Calculated properties

Task: estimate the PBEsol result for the band of the O-H stretch of weakly hydrogen-bonded OH bonded to Si (one mode per cell) at the reacting site after the step O-H* + Mo(NMe2)4 → O-Mo(NMe2)3* + HNMe2 on α-cristobalite SiO2(101) with a single-silanol density of 4.9 nm⁻² (cell area 1.6 nm²) (remark: such values missed their lab check in r2SCAN+rVV10; the product may have lower forms).
Answer: ω_harm 3550 cm⁻¹